{"formula": "Na5LiAs2", "sg": "Pmma", "xc": "GGA-PBE", "mass per unit volume [g/cm3]": 2.37, "cohesion energy [eV/atom]": 2.08}
{"formula": "YB2C2", "sg": "Pbam", "xc": "GGA-PBE", "mass per unit volume [g/cm3]": 4.23, "decomposition energy (negative if stable) [meV/atom]": 22, "cohesion energy [eV/atom]": 6.91, "DOS(EF) [per eV per atom]": 0.21}
{"formula": "diarsenic trioxide", "sg": "P2/c", "xc": "r2SCAN+D4", "mass per unit volume [g/cm3]": 4.67, "decomposition energy (negative if stable) [meV/atom]": 269, "observed": "As2O3 (arsenolite (cubic), Fd-3m): density 3.865 g/cm³ (298 K)"}
{"formula": "Ti2Ta2VC5", "sg": "I4/mmm", "xc": "r²SCAN", "mass per unit volume [g/cm3]": 9.12, "decomposition energy (negative if stable) [meV/atom]": 51, "cohesion energy [eV/atom]": 7.59, "DOS(EF) [per eV per atom]": 0.36}
{"formula": "Li3BAs2Se8", "sg": "I-4", "xc": "r²SCAN", "mass per unit volume [g/cm3]": 4.11, "cohesion energy [eV/atom]": 3.01}
{"formula": "NH4MnAs3S6", "sg": "R3", "xc": "r²SCAN", "mass per unit volume [g/cm3]": 2.96, "decomposition energy (negative if stable) [meV/atom]": -18, "cohesion energy [eV/atom]": 3.29}
{"formula": "Hf2CS MAX phase", "xc": "r²SCAN", "mass per unit volume [g/cm3]": 11.20, "cohesion energy [eV/atom]": 7.31, "DOS(EF) [per eV per atom]": 0.144}
{"formula": "ullmannite-type IrSbS", "xc": "r²SCAN", "mass per unit volume [g/cm3]": 10.26, "decomposition energy (negative if stable) [meV/atom]": -110, "cohesion energy [eV/atom]": 4.80, "observed": "density 10.45 g/cm³ (pyrite type, 298 K, ordered, X-ray density)"}
{"formula": "V3Ni2Si", "sg": "Fd-3m", "xc": "r2SCAN+rVV10", "mass per unit volume [g/cm3]": 6.69, "decomposition energy (negative if stable) [meV/atom]": 72, "cohesion energy [eV/atom]": 5.26, "DOS(EF) [per eV per atom]": 0.63}
{"formula": "Fe3Sb2S4", "sg": "P2_1/c", "xc": "GGA-PBE", "mass per unit volume [g/cm3]": 6.18, "decomposition energy (negative if stable) [meV/atom]": 99, "cohesion energy [eV/atom]": 3.92, "DOS(EF) [per eV per atom]": 0.27}
{"formula": "KSe", "sg": "P-62m", "xc": "r2SCAN+rVV10", "mass per unit volume [g/cm3]": 2.90, "decomposition energy (negative if stable) [meV/atom]": -19, "cohesion energy [eV/atom]": 2.92}
{"formula": "Na3V2O5", "sg": "P-1", "xc": "r²SCAN", "mass per unit volume [g/cm3]": 3.88, "decomposition energy (negative if stable) [meV/atom]": 79, "cohesion energy [eV/atom]": 4.97, "DOS(EF) [per eV per atom]": 0.18}
{"formula": "ThCuGa", "sg": "I4_1md", "xc": "GGA-PBEsol", "mass per unit volume [g/cm3]": 9.85, "DOS(EF) [per eV per atom]": 1.14}
{"formula": "HgCd2I6", "sg": "Cc", "xc": "GGA-PBE", "mass per unit volume [g/cm3]": 3.24, "decomposition energy (negative if stable) [meV/atom]": 9, "cohesion energy [eV/atom]": 1.57}
{"formula": "CaInGaAs2", "sg": "P-3m1", "xc": "GGA-PBE", "mass per unit volume [g/cm3]": 4.85, "decomposition energy (negative if stable) [meV/atom]": 15, "cohesion energy [eV/atom]": 3.16, "DOS(EF) [per eV per atom]": 0.017}
{"formula": "Sr2Ca2Ag", "sg": "I4/mmm", "xc": "r²SCAN", "mass per unit volume [g/cm3]": 3.01, "cohesion energy [eV/atom]": 2.21, "DOS(EF) [per eV per atom]": 1.20}
{"formula": "SrSi2S5", "sg": "I-42d", "xc": "r²SCAN", "mass per unit volume [g/cm3]": 2.65, "cohesion energy [eV/atom]": 4.47}
{"formula": "Cs13Fe2O5", "sg": "P321", "xc": "r²SCAN", "mass per unit volume [g/cm3]": 2.34, "decomposition energy (negative if stable) [meV/atom]": 29, "cohesion energy [eV/atom]": 2.51, "DOS(EF) [per eV per atom]": 0.50}
{"formula": "vanadyl dibromide", "sg": "Ama2", "xc": "r2SCAN+U+rVV10", "mass per unit volume [g/cm3]": 4.41, "decomposition energy (negative if stable) [meV/atom]": -21}
{"formula": "Hf6Ga2CN", "sg": "Fm-3m", "xc": "r²SCAN", "mass per unit volume [g/cm3]": 12.03, "cohesion energy [eV/atom]": 6.31, "DOS(EF) [per eV per atom]": 0.63}
{"formula": "SrNb3O6", "sg": "P6_322", "xc": "r²SCAN", "mass per unit volume [g/cm3]": 5.44, "decomposition energy (negative if stable) [meV/atom]": 16, "cohesion energy [eV/atom]": 6.68, "DOS(EF) [per eV per atom]": 0.21}
{"formula": "CoCu4", "sg": "R-3m", "xc": "r²SCAN", "mass per unit volume [g/cm3]": 9.16, "decomposition energy (negative if stable) [meV/atom]": 62, "cohesion energy [eV/atom]": 4.00, "DOS(EF) [per eV per atom]": 0.43}
{"formula": "Ba3Zn2S5", "sg": "P2_1/m", "xc": "r²SCAN", "mass per unit volume [g/cm3]": 4.43, "decomposition energy (negative if stable) [meV/atom]": 39, "cohesion energy [eV/atom]": 4.20}
{"formula": "HfIrSn", "sg": "F-43m", "xc": "GGA-PBE", "mass per unit volume [g/cm3]": 12.56, "cohesion energy [eV/atom]": 6.32, "DOS(EF) [per eV per atom]": 1.33}
{"formula": "Hf2SeS3", "sg": "P3m1", "xc": "LDA", "mass per unit volume [g/cm3]": 6.89}
{"formula": "Lu3Pt5Al", "sg": "P-62m", "case": "spin-unpolarized", "xc": "GGA-PBE", "mass per unit volume [g/cm3]": 15.06, "cohesion energy [eV/atom]": 6.03, "DOS(EF) [per eV per atom]": 0.57}
{"formula": "RaBaSiS4", "sg": "Pnma", "xc": "r2SCAN+rVV10", "mass per unit volume [g/cm3]": 4.59, "cohesion energy [eV/atom]": 4.89}
{"formula": "Cs2ThI3Cl3", "sg": "P3", "xc": "r²SCAN", "mass per unit volume [g/cm3]": 4.14, "cohesion energy [eV/atom]": 3.71}
{"formula": "Li2BaSb", "sg": "P4/nmm", "xc": "r²SCAN", "mass per unit volume [g/cm3]": 3.56, "decomposition energy (negative if stable) [meV/atom]": 83, "cohesion energy [eV/atom]": 2.72, "DOS(EF) [per eV per atom]": 0.25}
{"formula": "K3SeS2", "sg": "P-62m", "xc": "r2SCAN+rVV10", "mass per unit volume [g/cm3]": 2.31, "decomposition energy (negative if stable) [meV/atom]": 6, "cohesion energy [eV/atom]": 3.05}
{"formula": "EuAlO2F", "sg": "P4/mmm", "xc": "r²SCAN", "mass per unit volume [g/cm3]": 6.98, "decomposition energy (negative if stable) [meV/atom]": 144, "cohesion energy [eV/atom]": 5.85}
{"formula": "LiCo(SO4)2", "sg": "C2/m", "xc": "r2SCAN+U", "mass per unit volume [g/cm3]": 3.25, "decomposition energy (negative if stable) [meV/atom]": 24}